Simulation summary

Crystal  Symmetry  Case  Method  Result  experiment
zinc-blende AlAs  F-43m  -  hybrid DFT (HSE06)  theoretical band gap 2.2 eV  band gap 2.15 eV (300 K)
HgZnO₂ (mercury zinc oxide)  P3m1, No. 156  (112̄0) surface, 3.4 Å thick film  DFT (PBE)  surface energy 0.2 J/m2  -
As1 Ga2 N1  P3m1, No. 156  (112̄0) surface, 7.1 Å thick film  DFT (PBEsol)  electron affinity 4.4 eV  -
Ge1 Sn7  P4̄3m, No. 215  -  DFT (PBEsol)  density of states within about 0.4 eV of the Fermi level 0.118 states/eV per atom  -